Computed values

MgBe2ZnSe2S2 [P2] was studied in r2SCAN+D3(BJ)-ATM, where its calculated E_gap equals 3.1 eV.